DFT results

PBEsol on r2SCAN geometries gives one impact of a neutral 50 eV Ar atom on monoclinic HfO2(-111) hydroxylated with 2.3 nm⁻² terminal OH and 2.3 nm⁻² bridging OH (incident along the normal, aimed at a point 0.1 Å from the highest Hf atom, on a line that passes 1.78 Å from O 0.7 Å below the top and 0.10 Å from Hf 1.7 Å below the top, slab at 0 K, at the moment of the greatest force on the projectile) (remark: not checked against measurements; the pseudopotentials make the closest collision's repulsion too high; one trajectory, not a mean) a PE vs. resting slab + distant projectile of 39.58 eV. r2SCAN molecular dynamics predicts that one impact of a neutral 25 eV Ar atom on α-cristobalite SiO2(101) with 4.9 single silanols per nm², after adding 4.9 HCl per nm² (0° incidence, line of flight 1.69 Å from H located 0.7 Å above the top and 1.79 Å from O located at the top, surface temperature 0 K, depths relative to the host's highest atom, below positive) (remark: one trajectory, not a mean) has an instantaneous penetration depth of the projectile at 36.9 fs of -0.95 Å, an instantaneous penetration depth of the projectile at 43.1 fs of -0.33 Å, an instantaneous penetration depth of the projectile at 66.5 fs of 1.59 Å, an instantaneous penetration depth of the projectile at 147.5 fs of 0.07 Å, an instantaneous penetration depth of the projectile at 210.5 fs of -2.00 Å and an instantaneous penetration depth of the projectile at 277.7 fs of -4.32 Å. PBEsol on HSE06 geometries predicts that a substitutional W impurity at the In site adjacent to a substitutional Li impurity at the Zn site (W_In–Li_Zn) in InGaZnO4 (P2/m) (Ga and Zn ordered in rows, charge 0, spin 1, on the In site with 6 O at a mean 2.19 Å, about C1 symmetry, nucleus: Zn with 4 O at 1.96 to 2.03 Å, 3.55 Å from the atom with the most spin) (remark: sensitive to the k-mesh) has a quadrupole coupling constant of ⁶⁷Zn of 6.79 MHz and a net unpaired spin inside the atomic Voronoi polyhedron of 0.004 electrons. harmonic transition-state theory on r2SCAN+rVV10//rev-vdW-DF2 gives the reaction Mo((CH3)3CN)2(N(CH3)2)2* → Mo(CH3C(CH2)(CH3)N)((CH3)3CN)(N(CH3)2)2* + H* on Mo(321) precovered with 3.0 N(CH3)2 per nm² (lateral cell area: 1.67 nm²) (remark: the same calculation in rev-vdW-DF2 missed its lab check on clean surfaces' barriers; the program warned about an electronic state; an adsorbed state may be short-lived; may be too fast, as any rise to the separated fragments isn't counted) a log10 k_fwd (s⁻¹) at 200 °C of 8.4, a log10 k_fwd (s⁻¹) at 300 °C of 7.9 and a log10 k_fwd (s⁻¹) at 400 °C of 7.6. r²SCAN gives the recoil ejection of H from the surface of Si(100)-(2×1), with one H on each dimer atom, then modified (added HF: 2.5 per nm²) (kick along the outward normal to the H atom, which has 1 H-Si bond to the surface and lies 0.31 Å below the highest atom, 1.18 nm² cell at 0 K) (remark: this method missed its lab check on differences between elements' cohesive energies) a neutral H removal energy at frozen geometry of 3.51 eV. harmonic transition-state theory on rev-vdW-DF2 gives the surface reaction CHC(O)CCHO_ads → CC(O)CCHO_ads + H_ads on single-crystal Ir(100) (remark: this method missed its lab check on barriers) a log10 k_fwd (s⁻¹) at 200 °C of 3.5, a log10 k_fwd (s⁻¹) at 300 °C of 5.2, a log10 k_fwd (s⁻¹) at 400 °C of 6.5 and a 300 °C reverse rate constant per site at unit coverages, log10(k/s⁻¹) of 6.6. HSE06-D3(BJ)//r2SCAN+rVV10 gives the reaction Al(NH2)* + F* + NH3(g) → Al(NH2)2* + HF(g) at a top Al atom (originally bonded to 3 F and 3 O) on fluorinated α-Al2O3(0001) with 10.2 F/nm² (restructured surface, 1.37 nm² supercell) (remark: not checked against measurements; the surface has many rebuilt forms, and lower ones may exist) an energy of reaction for ligand uptake of 0.06 eV.